At the DFT-PBEsol level, a (100) film of BaHCl (about 9 Å thick) shows a calculated smallest direct gap of 3.523 eV. At the DFT-r2SCAN level, a neutral O vacancy (site 2 of 8) in Si3GeO8 (P1, triclinic) (24-atom cell, from the pure elements) (remark: doubtful) shows a formation enthalpy of 4.50 eV. At the PET-OMat-S (machine-learned potential) level, the (11-20) surface of Pb3CdS4 (R-3m, rhombohedral) (4.1 Å film) shows a surface energy per unit area of 0.14 J m⁻². According to DFT-PBEsol, Ag at the Ni position (site 2 of 2) in IrPtNi2Si4 (Pm, monoclinic) (1 in 8) has a cell parameter a of 5.313 Å, a cell parameter along the b axis of 3.494 Å, a lattice parameter c of 5.823 Å, an average distance from the dopant site to its 10 nearest neighbors of 2.660 Å and a ΔV/V (per-atom volumes) of 1.909 %.